Computed values

hybrid DFT (HSE06) run on Cu7Ag in Fm-3m (remark: without LO-TO splitting) finished: highest phonon wavenumber at q = 0 (without LO–TO splitting) = 242 1/cm
DFT (PBEsol) run on Ti6CN5 in P-31m (remark: without LO-TO splitting) finished: highest phonon wavenumber at q = 0 (without LO–TO splitting) = 735 1/cm
DFT (LDA) run on In3Ga3S3Te2Se in P31m (remark: without LO-TO splitting) finished: highest phonon wavenumber at q = 0 (without LO–TO splitting) = 284 1/cm
DFT (r2SCAN) run on ScBiO3 (scandium bismuth oxide) in Cc (remark: without LO-TO splitting) finished: highest phonon wavenumber at q = 0 (without LO–TO splitting) = 662 1/cm
hybrid DFT (HSE06) run on BaPt4In in F-43m (remark: without LO-TO splitting) finished: highest phonon wavenumber at q = 0 (without LO–TO splitting) = 198 1/cm
DFT (r2SCAN) run on V-Pd compound VPd3 in Pm-3m, +2.25% strain applied along the [111] axis (remark: not the ground state; without LO-TO splitting) finished: highest phonon wavenumber at q = 0 (without LO–TO splitting) = 218 1/cm
DFT (PBEsol) run on Rh-Zn-Sn compound RhZnSn in F-43m (remark: without LO-TO splitting) finished: highest phonon wavenumber at q = 0 (without LO–TO splitting) = 194 1/cm
PET-OMAD-S (machine-learned potential) run on Mg2Nb2O7 in C2/m (remark: without LO-TO splitting) finished: highest phonon wavenumber at q = 0 (without LO–TO splitting) = 904 1/cm
DFT (r2SCAN) run on CaHgBr2 (calcium mercury bromide) in R-3m (remark: without LO-TO splitting) finished: highest phonon wavenumber at q = 0 (without LO–TO splitting) = 241 1/cm
DFT (PBEsol) run on Ca2Pd4SiGeBi2 in Amm2 (remark: without LO-TO splitting) finished: highest phonon wavenumber at q = 0 (without LO–TO splitting) = 327 1/cm
hybrid DFT (HSE06) run on SrPdAuSi2 (strontium palladium gold silicide) in I-4m2, +1.2% strain applied along the [110] axis (remark: without LO-TO splitting) finished: highest phonon wavenumber at q = 0 (without LO–TO splitting) = 337 1/cm
PET-OMAD-S+D3(BJ) (machine-learned potential) run on CdHgBe5S7 in R3m (remark: without LO-TO splitting) finished: highest phonon wavenumber at q = 0 (without LO–TO splitting) = 659 1/cm
DFT (r2SCAN) run on Na4AuIBrCl in P2/m, +0.8% uniaxial strain along [001] (remark: without LO-TO splitting) finished: highest phonon wavenumber at q = 0 (without LO–TO splitting) = 197 1/cm
DFT (r2SCAN) run on MgZn4Se3Te2 in R3m (remark: without LO-TO splitting) finished: highest phonon wavenumber at q = 0 (without LO–TO splitting) = 313 1/cm
PET-OMAD-S (machine-learned potential) run on Rh-Pt-Cu compound RhPtCu4 in P4/mmm (remark: without LO-TO splitting) finished: highest phonon wavenumber at q = 0 (without LO–TO splitting) = 253 1/cm
hybrid DFT (HSE06) run on LaAuF6 (lanthanum gold fluoride) in Fm-3m (remark: without LO-TO splitting) finished: highest phonon wavenumber at q = 0 (without LO–TO splitting) = 558 1/cm